DFT results

Formula	Symmetry	Case	Theory	Remark	Result
wurtzite aluminum nitride	-	v_Al-Y_Al associate, M_tot = 2 μ_B at q = -1, M_tot = 1 μ_B at q = -2, metastable state at q = -2	HISS	this method missed its lab check	(−/2−) level relative to the valence band maximum 2.90 eV; (−/2−) level's depth below the conduction band minimum 3.71 eV
AlH⁻ + OH channel of dissociative attachment to AlH(OH) in the gas phase	-	-	CCSD(T)//ωB97X-D3(BJ)	not checked against measurements	thermochemical reaction threshold ΔE(0 K) 3.81 eV
IGZO	P2/m	N_O-F_O associate, Ga and Zn ordered in rows, charge +1, spin 1/2, on the O site with 2 Ga and 2 Zn at a mean 2.03 Å and the O site with 3 In and 1 Zn at a mean 2.12 Å, about Cs symmetry, nucleus: O with 1 Ga at 1.96 Å and 3 In at 2.19 to 2.24 Å, 2.81 Å from the atom with the most spin, mean of 2 alike	PBEsol on HSE06 geometries	-	isotropic hyperfine parameter a for ¹⁷O -5.00 MHz; anisotropic ¹⁷O hyperfine coupling constant b (A∥ = a + 2b) -5.92 MHz; electric quadrupole interaction constant eQV_zz/h of O-17 -1.33 MHz; site spin magnetisation (Voronoi-cell integration) 0.034 electrons
BC surface species on an WSi₂(112) slab (tetragonal, Si-terminated)	-	-	optB88-vdW//rev-vdW-DF2	the same calculation in rev-vdW-DF2 missed its lab check	E_f [BH₃(g)/CH₄(g)/H₂(g) reference] 0.90 eV
O-transfer step from adsorbed MoOF₂ to the Mo(321) surface, MoOF₂* → MoF₂* + O*	-	-	RPBE//rev-vdW-DF2	this method puts whole depositions too far uphill	ΔE_rxn (species adsorbed separately) -0.24 eV
La on Hf's site in a stack of monoclinic HfO2(010) between Mo(110) electrodes	-	10.4 Å from the electrode's outer plane at interface 1, in the monoclinic HfO2, at a site bonded to 7 O, 9.4×10¹³ per cm²	LAK	one site in one model; not checked against measurements	formation energy for an electron chemical potential equal to the electrode Fermi level, using double-hcp La and hcp Hf as elemental references 1.39 eV
pair of adjacent Se vacancies in the same plane of a freestanding puckered GeSe monolayer	-	-	rev-vdW-DF2	the same atoms are lower as another defect; such values missed their lab check	(+/0) level relative to the valence band maximum -0.18 eV; (+/0) level's depth below the conduction band minimum 1.36 eV; Fermi-level position of the +1/0 charge-state transition, with the vacuum level as zero -4.89 eV
gaseous TiCp2	-	name: bis(cyclopentadienyl)titanium	ωB97M-V//ωB97X-D3(BJ)	-	E(cation//cation) − E(cation//neutral) -0.16 eV
W(OH) + Cl⁻ channel of DEA to gaseous WCl(OH)	-	-	CCSD(T)//ωB97X-D3(BJ)	not checked against measurements; a ground state's spin is unsure	thermochemical reaction threshold ΔE(0 K) 1.25 eV
H_i in a-In-Zn-O (In:Zn = 1:1)	-	per-site values, averaged	HSE	a learned potential made the glass; not checked against measurements; only 6 of 28 sites gave a value; in r2SCAN it would probably ionise first at some sites; a larger cell would probably lower r2SCAN's barrier at most sites	minimum one-step migration barrier of H from a metal cation to a lattice oxygen, giving OH, in the -1 charge state 0.89 eV
HNMe2 adsorbed on fluorinated monoclinic HfO2(001), with 7.6 bridging F per nm²	-	coverage 0.95 × 10¹⁴ cm⁻², molecular state	ωB97M-V//r2SCAN+rVV10	not checked against measurements; one of several forms of this termination; the surface is metastable, as it has a lower form	adsorbate binding energy E_b (more negative = stronger binding) -1.83 eV
diamond cubic silicon	Fd-3m	Crᵢ-B_Si associate, charge 0, spin 5/2, about C3v symmetry, nucleus: B with 4 Si at 2.07 to 2.17 Å and 1 Cr at 2.25 Å, part of the defect, 2.25 Å from the atom with the most spin	DD-PBE0 on HSE06 geometries	-	¹¹B isotropic HFCC -4.72 MHz; axial part b of the boron-11 hyperfine tensor (where A∥ = a + 2b) 0.73 MHz; ¹¹B nuclear quadrupole coupling eQV_zz/h -0.66 MHz; site spin magnetisation (Voronoi-cell integration) 0.083 electrons